When the (11-20) surface of NiAgBi2 in P-3m1 (12.9 Å film) is calculated with PBEsol, the E_vac − EF is 4.35 eV. We ran PBEsol on the (0 0 1) surface plane of RhPt₈Al₂ in C2/m (17.7-Å-thick slab) and found that its E_vac − EF is 4.88 eV. We ran r2SCAN on the (11-20) surface of MgScS2 in R-3m (7.2 Å film) and found that its E_vac − EF is 2.90 eV. When the (112̄0) surface plane of Hf₃N in R3̄c (11.0-Å-thick slab) is calculated with WC, the E_vac − EF is 3.31 eV. When the (101̄0) surface plane of Mg₃Sc₃CuGe₂ in P6̄2m (18.1-Å-thick slab) is calculated with PBEsol, the E_vac − EF is 3.31 eV. When the (1 1 0) surface plane of Ba₃LaAg₄ in P4/mmm (8.3-Å-thick slab) is calculated with r2SCAN, the E_vac − EF is 2.49 eV. When the (1 0 0) surface plane of CaRuSn in P4/nmm (13.5-Å-thick slab) is calculated with r2SCAN, the E_vac − EF is 3.59 eV. We ran HSE06 on a slab cut parallel to the (001) plane of Pd₄Au₃ (slab thickness ca. 10 Å, Miller indices {110} in the underlying cubic lattice, Pt substitution at the outermost Pd positions) and found that its E_vac − EF is 5.27 eV. We ran LDA on the (1 0 1) surface plane of CaPd₄Sn₂ in I4/mcm (8.7-Å-thick slab) and found that its E_vac − EF is 4.20 eV. When a slab cut parallel to the (101̄0) plane of LuAgSn (thickness ≈ 8 Å, Au substituted for the outermost Ag) is calculated with r2SCAN, the E_vac − EF is 4.76 eV. We ran r2SCAN on the (112̄0) surface plane of Au₃AgZn₄ in R3̄m (4.4-Å-thick slab) and found that its E_vac − EF is 4.55 eV. When the (0001) surface plane of Mg₄In₃ in P6₃/m (13.2-Å-thick slab) is calculated with LDA, the E_vac − EF is 3.61 eV. When the (0 0 1) surface plane of rutile-type PdF₂ (6.9-Å-thick slab) is calculated with PBEsol, the E_vac − EF is 5.48 eV. We ran r2SCAN+rVV10 on the (1 1 0) surface plane of Zr₄FeGa in P4/mcc (9.1-Å-thick slab) and found that its E_vac − EF is 3.23 eV. We ran r2SCAN+SOC on the (1 1 0) surface plane of Mg₃La₄Ge in P4/mmm (5.6-Å-thick slab) and found that its E_vac − EF is 3.36 eV. When the (100) surface of LaAg2Al2 in I4/mmm (6.7 Å film) is calculated with r2SCAN, the E_vac − EF is 3.66 eV. When the (0 1 0) surface plane of HfPt₃Pd₄ in Immm (9.9-Å-thick slab) is calculated with TM, the E_vac − EF is 4.91 eV. We ran r2SCAN on a slab cut parallel to the (100) plane of WMoCr (ca. 9 Å thick, in the ordered crystal's own setting, outermost Cr sites occupied by Fe) (remark: doubtful) and found that its E_vac − EF is 3.88 eV. We ran LDA on P_{S} (site 1 of 2) in a sheet of Mo₂S₂SeTe (substitution level 1/12) (remark: doubtful) and found that its E_vac − EF is 5.21 eV. When the (0001) surface plane of Pt₂AuAg₃ in P3̄m1 (14.1-Å-thick slab) is calculated with vdW-DF-cx, the E_vac − EF is 4.95 eV. We ran r2SCAN on the (112̄0) surface plane of SrNiSi₂ in R3m (9.7-Å-thick slab) and found that its E_vac − EF is 3.31 eV. We ran LDA on the (100) surface of Al5P2Sb3 in I-4m2 (6.2 Å film) and found that its E_vac − EF is 5.14 eV. We ran r2SCAN on the (0 1 0) surface plane of Pd₂Bi in Cmc2₁ (18.2-Å-thick slab) and found that its E_vac − EF is 4.35 eV. When the (1 1 0) surface plane of MgPtAs in F4̄3m (12.8-Å-thick slab) is calculated with r2SCAN+SOC, the E_vac − EF is 4.23 eV.